Simulation summary

Task: estimate the WC result for Pd6Cu6InSn2 (space group C2/m, No. 12).
Answer: electronic DOS in a window of about ±0.4 eV centered on the Fermi energy 0.394 states/eV per atom